First-principles data

DFT-r2SCAN run on α-V2Sr2O7 finished: number of electrons in occupied 3d states per V atom = 3.0, band center ε_3d − E_VBM of occupied V states = -2.85 eV, number of electrons in occupied 2p states per O atom = 4.9, band center ε_2p − E_VBM of occupied O states = -1.80 eV
r2SCAN+rVV10 run on Ce2BaRb3S6 (C2/m) finished: number of electrons in occupied 4p states per Rb atom = 6.0, occupied Rb 4p band center relative to the Fermi level = -11.08 eV, number of electrons in occupied 5p states per Ba atom = 6.0, occupied Ba 5p band center relative to the Fermi level = -12.55 eV, number of electrons in occupied 5d states per Ce atom = 2.0, number of electrons in occupied 4f states per Ce atom = 1.1
r2SCAN+rVV10 run on NaLiHgSe2 (C2/m) finished: number of electrons in occupied 5d states per Hg atom = 9.9, band center ε_5d − E_VBM of occupied Hg states = -6.46 eV, number of electrons in occupied 4p states per Se atom = 5.2, band center ε_4p − E_VBM of occupied Se states = -1.76 eV
DFT-r2SCAN run on InNi5Sr (R-3m) finished: number of electrons in occupied 3d states per Ni atom = 8.9, occupied Ni 3d band center relative to the Fermi level = -1.75 eV, number of electrons in occupied 5s states per In atom = 1.4, occupied In 5s band center relative to the Fermi level = -6.09 eV, number of electrons in occupied 5p states per In atom = 2.5, occupied In 5p band center relative to the Fermi level = -3.04 eV
DFT-r2SCAN run on Gd2S3-type Y2O3 finished: number of electrons in occupied 4d states per Y atom = 1.2, band center ε_4d − E_VBM of occupied Y states = -2.32 eV, number of electrons in occupied 2p states per O atom = 4.9, band center ε_2p − E_VBM of occupied O states = -1.73 eV
r2SCAN+rVV10 run on GeB2O5 (P1) finished: number of electrons in occupied 2p states per O atom = 4.9, band center ε_2p − E_VBM of occupied O states = -2.49 eV
DFT-r2SCAN run on AuPd4Sc5 (P4/mmm) finished: number of electrons in occupied 3d states per Sc atom = 1.8, occupied Sc 3d band center relative to the Fermi level = -2.43 eV, number of electrons in occupied 4d states per Pd atom = 9.3, occupied Pd 4d band center relative to the Fermi level = -3.72 eV, number of electrons in occupied 5d states per Au atom = 9.6, occupied Au 5d band center relative to the Fermi level = -5.24 eV
r2SCAN+U run on IrCuAcO5 (P-1) finished: number of electrons in occupied 5d states per Ir atom = 6.3, band center ε_5d − E_VBM of occupied Ir states = -4.23 eV, number of electrons in occupied 2p states per O atom = 4.8, band center ε_2p − E_VBM of occupied O states = -3.64 eV
DFT-r2SCAN run on CuPtPdSb (F-43m) finished: number of electrons in occupied 5s states per Sb atom = 1.6, occupied Sb 5s band center relative to the Fermi level = -10.26 eV, number of electrons in occupied 5p states per Sb atom = 3.3, occupied Sb 5p band center relative to the Fermi level = -4.95 eV
DFT-r2SCAN run on La6CuIn3 (Pnnm) finished: number of electrons in occupied 5s states per In atom = 1.2, occupied In 5s band center relative to the Fermi level = -5.17 eV, number of electrons in occupied 5p states per In atom = 2.1, occupied In 5p band center relative to the Fermi level = -1.17 eV
DFT-r2SCAN run on Cs2MgGeO4 (Pc) finished: number of electrons in occupied 2p states per O atom = 5.3, band center ε_2p − E_VBM of occupied O states = -1.46 eV
DFT-r2SCAN run on RhMoV14 (P4/mmm) finished: number of electrons in occupied 3d states per V atom = 4.0, occupied V 3d band center relative to the Fermi level = -1.39 eV, number of electrons in occupied 4d states per Mo atom = 5.5, occupied Mo 4d band center relative to the Fermi level = -2.29 eV, number of electrons in occupied 4d states per Rh atom = 8.2, occupied Rh 4d band center relative to the Fermi level = -3.63 eV
DFT-r2SCAN run on Tb4Rh7Sb6 (Im-3m) finished: number of electrons in occupied 5p states per Sb atom = 3.4, occupied Sb 5p band center relative to the Fermi level = -4.15 eV
DFT-r2SCAN run on PuNp3Na3S8 (R-3m) finished: number of electrons in occupied 3p states per S atom = 4.7, occupied S 3p band center relative to the Fermi level = -3.09 eV
r2SCAN+rVV10 run on C16H18Br2Sn (P21) finished: number of electrons in occupied 5s states per Sn atom = 1.2, band center ε_5s − E_VBM of occupied Sn states = -6.96 eV, number of electrons in occupied 5p states per Sn atom = 1.8, number of electrons in occupied 2p states per C atom = 3.2, number of electrons in occupied 1s states per H atom = 0.7, band center ε_1s − E_VBM of occupied H states = -5.05 eV
DFT-r2SCAN run on Au2ZrMg (P4/mmm) finished: number of electrons in occupied 4d states per Zr atom = 3.2, occupied Zr 4d band center relative to the Fermi level = -2.36 eV, number of electrons in occupied 5d states per Au atom = 9.7, occupied Au 5d band center relative to the Fermi level = -5.14 eV
DFT-r2SCAN run on Li2MoO4 (R-3) finished: number of electrons in occupied 4d states per Mo atom = 3.4, band center ε_4d − E_VBM of occupied Mo states = -3.30 eV, number of electrons in occupied 2p states per O atom = 4.9, band center ε_2p − E_VBM of occupied O states = -1.57 eV
DFT-r2SCAN run on InAu6Y2 (C2/m) finished: number of electrons in occupied 5p states per In atom = 2.4, occupied In 5p band center relative to the Fermi level = -3.49 eV
r2SCAN+rVV10 run on C4H6FKN2O6S (P-1) finished: number of electrons in occupied 2p states per F atom = 5.3, band center ε_2p − E_VBM of occupied F states = -4.92 eV
DFT-r2SCAN run on PdIn6Sn2 (Amm2) finished: number of electrons in occupied 4d states per Pd atom = 9.3, occupied Pd 4d band center relative to the Fermi level = -3.60 eV, number of electrons in occupied 5s states per In atom = 1.2, occupied In 5s band center relative to the Fermi level = -4.98 eV, number of electrons in occupied 5p states per In atom = 1.8, occupied In 5p band center relative to the Fermi level = -3.71 eV
DFT-r2SCAN run on Ni6Ca2BP (R-3m) finished: number of electrons in occupied 3d states per Ni atom = 8.9, occupied Ni 3d band center relative to the Fermi level = -1.96 eV, number of electrons in occupied 2p states per B atom = 3.0, occupied B 2p band center relative to the Fermi level = -4.06 eV, number of electrons in occupied 3p states per P atom = 4.1, occupied P 3p band center relative to the Fermi level = -4.95 eV
DFT-r2SCAN run on Ga2Zn5Sr5 (C2/m) finished: number of electrons in occupied 3d states per Zn atom = 10, occupied Zn 3d band center relative to the Fermi level = -7.25 eV, number of electrons in occupied 4s states per Ga atom = 1.7, occupied Ga 4s band center relative to the Fermi level = -5.94 eV, number of electrons in occupied 4p states per Ga atom = 3.6, occupied Ga 4p band center relative to the Fermi level = -1.58 eV
DFT-r2SCAN run on La2IrPt (P-3m1) finished: number of electrons in occupied 5d states per La atom = 2.1, occupied La 5d band center relative to the Fermi level = -2.68 eV, number of electrons in occupied 4f states per La atom = 0.2, occupied La 4f band center relative to the Fermi level = -2.40 eV, number of electrons in occupied 5d states per Ir atom = 8.0, occupied Ir 5d band center relative to the Fermi level = -2.42 eV
DFT-r2SCAN run on Al4Au3La2Si2 (Cmmm) finished: number of electrons in occupied 5d states per La atom = 2.2, occupied La 5d band center relative to the Fermi level = -2.41 eV, number of electrons in occupied 4f states per La atom = 0.2, occupied La 4f band center relative to the Fermi level = -1.91 eV, number of electrons in occupied 5d states per Au atom = 9.5, occupied Au 5d band center relative to the Fermi level = -5.84 eV
DFT-r2SCAN run on Ce2TcNi3Si4 (P-4m2) finished: number of electrons in occupied 5d states per Ce atom = 2.5, occupied Ce 5d band center relative to the Fermi level = -2.94 eV, number of electrons in occupied 4f states per Ce atom = 1.1, occupied Ce 4f band center relative to the Fermi level = -0.68 eV, number of electrons in occupied 4d states per Tc atom = 6.4, occupied Tc 4d band center relative to the Fermi level = -2.25 eV
DFT-r2SCAN run on Zn2CuV (P4/mmm) finished: number of electrons in occupied 3d states per V atom = 4.2, occupied V 3d band center relative to the Fermi level = -1.64 eV, number of electrons in occupied 3d states per Cu atom = 9.8, occupied Cu 3d band center relative to the Fermi level = -3.43 eV, number of electrons in occupied 3d states per Zn atom = 10, occupied Zn 3d band center relative to the Fermi level = -7.67 eV
r2SCAN+rVV10 run on C4H16ClN8NpO6 (C2/c) finished: number of electrons in occupied 3p states per Cl atom = 5.6, band center ε_3p − E_VBM of occupied Cl states = -2.87 eV
DFT-r2SCAN run on SnAlCu2La (P4/nmm) finished: number of electrons in occupied 3p states per Al atom = 2.4, occupied Al 3p band center relative to the Fermi level = -2.61 eV, number of electrons in occupied 5s states per Sn atom = 1.4, occupied Sn 5s band center relative to the Fermi level = -7.61 eV, number of electrons in occupied 5p states per Sn atom = 3.1, occupied Sn 5p band center relative to the Fermi level = -2.57 eV
r2SCAN+U+rVV10 run on OsCuCl6 (C2/m) finished: number of electrons in occupied 3d states per Cu atom = 9.3, band center ε_3d − E_VBM of occupied Cu states = -4.53 eV, number of electrons in occupied 5d states per Os atom = 6.1, band center ε_5d − E_VBM of occupied Os states = -3.10 eV, number of electrons in occupied 3p states per Cl atom = 5.3, band center ε_3p − E_VBM of occupied Cl states = -3.27 eV
DFT-r2SCAN run on CoCuS2 (P21/m) finished: number of electrons in occupied 3d states per Cu atom = 9.7, band center ε_3d − E_VBM of occupied Cu states = -2.37 eV, number of electrons in occupied 3d states per Co atom = 7.6, band center ε_3d − E_VBM of occupied Co states = -1.93 eV, number of electrons in occupied 3p states per S atom = 4.6, band center ε_3p − E_VBM of occupied S states = -4.10 eV
r2SCAN+rVV10 run on Pt5NiTe12 (C2/m) finished: number of electrons in occupied 3d states per Ni atom = 8.8, occupied Ni 3d band center relative to the Fermi level = -2.62 eV, number of electrons in occupied 5d states per Pt atom = 8.8, occupied Pt 5d band center relative to the Fermi level = -4.36 eV, number of electrons in occupied 5s states per Te atom = 1.9, occupied Te 5s band center relative to the Fermi level = -11.91 eV
DFT-r2SCAN run on PbOHBr (Pnma) finished: number of electrons in occupied 1s states per H atom = 0.3, band center ε_1s − E_VBM of occupied H states = -5.72 eV, number of electrons in occupied 4p states per Br atom = 5.5, band center ε_4p − E_VBM of occupied Br states = -1.19 eV